Computed values

SrIn4Bi2 (space group C2/m) | PBEsol | volume: 28 Å³/atom